DFT results

[r2SCAN+D3(BJ)] WMo2VTe8 (Pm): formation enthalpy = -0.3 eV per atom
[PBE+U] RbZnNiF6 (Imma): formation enthalpy = -2.5 eV per atom
[PBE] Ta2O5 (Cmmm): formation enthalpy = -2.8 eV per atom; vs measured: Ta2O5 (phase not stated): formation enthalpy = -2040 kJ/mol, or -3.02 eV/atom (298 K)
[PBE+D3(BJ)] GaN: formation enthalpy = -0.5 eV per atom; vs measured: formation enthalpy = -37.7 kcal/mol (N2 equilibrium pressure)
[PBE] ordered LiTa0.5Nb0.5O3 (C2/m) (remark: doubtful: it includes the strain energy of another functional's geometry): formation enthalpy = -2.6 eV per atom
[PBE] TaCrN2 (Pmm2): formation enthalpy = -0.7 eV per atom
[PBE] Ca3NbCAs2 (P-6m2): formation enthalpy = -0.4 eV per atom
[PBEsol] ThTi2O6 (C2/c): formation enthalpy = -3.4 eV per atom; vs measured: ThTi2O6 (monoclinic (thorutite), C2/m): formation enthalpy = -3095 kJ/mol (298 K)
[SevenNet-0 (machine-learned potential)] Ga2ScAlO6 (R3): formation enthalpy = -2.6 eV per atom
[r²SCAN] CrNiAs (P-62m) (remark: doubtful: it includes the strain energy of another functional's geometry): formation enthalpy = -0.3 eV per atom
[r2SCAN+D3(BJ)] GaBNSb (P-6m2): formation enthalpy = 0.6 eV per atom
[SevenNet-l3i5 (machine-learned potential)] InAuSe (P4/mmm): formation enthalpy = 0.1 eV per atom
[PBE+D3(BJ)] Mo3ReS8 (P-6m2): formation enthalpy = -0.9 eV per atom
[PBEsol] InScSi2O7 (C2): formation enthalpy = -2.8 eV per atom
[PBEsol] ordered Zr0.25Ti0.75O2 (C222): formation enthalpy = -3.2 eV per atom
[LDA] ordered Sn0.75Si0.25 (P-6m2) (remark: doubtful: it includes the strain energy of another functional's geometry): formation enthalpy = 0.1 eV per atom
[PBE] TaNbS5 (Pm): formation enthalpy = -0.6 eV per atom
[PBE+U] CaFe2F8 (I422): formation enthalpy = -2.9 eV per atom
[PET-OMat-S (machine-learned potential)] Sr2MnReSb4 (I-4m2): formation enthalpy = -0.3 eV per atom
[PBE] ZrMoN2 (P-6m2): formation enthalpy = -0.9 eV per atom
[rev-vdW-DF2] ordered Ga0.25Al0.75Sb (Amm2): formation enthalpy = -0.2 eV per atom
[PBE] Al2YLuO6 (Pm): formation enthalpy = -3.3 eV per atom
[MACE-MPA-0 (machine-learned potential)] CoPdNi (I4mm): formation enthalpy = 0.0 eV per atom
[MACE-MPA-0 (machine-learned potential)] ordered Sr0.5Ca0.5Hf0.5Ti0.5O3 (I-4): formation enthalpy = -3.4 eV per atom